{"formula": "TiTaMoAl", "sg": "F4̄3m", "xc": "PBEsol", "bulk modulus [GPa]": 183}
{"formula": "ZrIrCu", "sg": "Cmcm", "xc": "optB88-vdW", "lowest optical phonon at the zone centre (negative if imaginary) [cm⁻¹]": 91.71}
{"formula": "SrCdO₂", "sg": "P3₁21", "xc": "M06-SX", "calculated band gap [eV]": 3.03}
{"formula": "Ti₂W₂CN", "sg": "Imm2", "xc": "LDA", "density of states within about 0.2 eV of the Fermi level [states/eV per atom]": 0.641}